Simulation summary

* Sr4Zn2Sb3P [Cm, No. 8]: AM05 mean electron mass 0.68 electron masses
* CaZnSe2 [Cmmm, No. 65]: DFT-r2SCAN mean electron mass 0.23 electron masses
* SrMg5S6 [C2/m, No. 12]: DFT-PBEsol mean electron mass 0.45 electron masses
* MgSc2MnO6 [R-3, No. 148]: DFT-PBEsol (remark: doubtful) mean electron mass 2.46 electron masses
* NaSc2NbN4 [Fmm2, No. 42]: r²SCAN+D3(BJ) (remark: doubtful) mean electron mass 1.79 electron masses
* BaPb4TeS4 [Imm2, No. 44]: MS1 mean electron mass 0.38 electron masses
* copper(I) iodide (CuI) [P-3m1, No. 164], 2D slab, 3 ML: rVV10 mean electron mass 0.25 electron masses
* NaBGeO4 [I-4]: DFT-PBEsol mean electron mass 0.52 electron masses
* MgGa2S2Se2 [P1, No. 1]: TASK mean electron mass 0.38 electron masses
* NaCu3ZrTeSeS2 [Cm, No. 8]: DFT-r2SCAN mean electron mass 0.48 electron masses
* ScCuSeS [Cm, No. 8]: DFT-r2SCAN (remark: doubtful) mean electron mass 0.74 electron masses
* BaN3Br [P21/m, No. 11]: DFT (LDA) mean electron mass 0.90 electron masses